We ran r2SCAN meta-GGA on a Zn atom (bonded to 3 O and 1 H; to 4 O without the defect; 1.90 Å from the defect) at an O vacancy holding one H (charge -1; as H on metal; the missing O was bonded to 2 Ga and 2 Zn; nearest metals Ga at 1.1 Å, Ga at 1.7 Å, Zn at 2.3 Å, Zn at 2.4 Å and Zn at 3.5 Å) in Ga-Zn-O in the amorphous phase (Ga:Zn at. ratio 1:1) (remark: not checked against measurements; a learned potential made the glass; metals trap two of the electrons; without the cell's charged background, about 0.2 eV higher per unit of positive charge; with the core hole its sign may differ) and found that its initial-state Zn 1s binding energy relative to the average for zinc in the defect-free film is 0.66 eV and its initial-state Zn 1s core-level binding energy shift relative to the same atom in the defect-free structure is 0.42 eV.

When polar orthorhombic ZrO₂ (space group 29) with cation-site Ga at 12.5% and compensating O vacancies on 3.12% of the O sublattice (clamped to the polar phase's (001) plane at 0% biaxial strain, in its own lowest orientation, one quasi-random Zr28Ga4O62 cell) is calculated with DFT (PBEsol) (remark: not checked against measurements; the best-oriented polar phase is strongly distorted), the pseudocubic short-axis length is 5.036 Å, the intermediate pseudocubic lattice parameter is 5.069 Å and the longest pseudocubic lattice parameter is 5.249 Å.

When fluorite PtAl2(110) under a thin melt-quenched Al2O3 layer (layer of 51 atoms per nm², mean of 2 samples, 148 Å² surface cell) is calculated with r2SCAN + Boltzmann transport (remark: this method missed its lab check on pure metals; a learned potential made the layer), the fraction of drift momentum lost in surface scattering, 1 - p (0 if specular) is 0.897, the resistivity increase due to surface scattering times film thickness, per surface, for thick films, averaged over the direction of current flow is 13.04 μΩ cm nm, the resistivity increase due to surface scattering times film thickness, per surface, for thick films carrying current along [11̄0] is 12.50 μΩ cm nm and the resistivity increase due to surface scattering times film thickness, per surface, for thick films carrying current along [001] is 13.58 μΩ cm nm.

We ran r2SCAN+rVV10 on a vacuum-separated ZrO₂ (1̄11) slab containing 6 cation layers and constructed from the monoclinic structure (space group P21/c) (2×1 cell, bare, doped with 2 Al for Zr and 1 O vacancy per 89 Å² cell, dopants in the middle layers) (remark: not checked against measurements) and found that its mean CN_eff(Al) is 4.85, its mean aluminum bond length ⟨d⟩ is 1.893 Å, its mean Al Bader charge is 2.50 e, its min. Al–Al pair distance is 2.89 Å, its separation of the closest Al–V_O pair is 2.28 Å and its average change in bond vectors far from the dopants is 0.04 Å.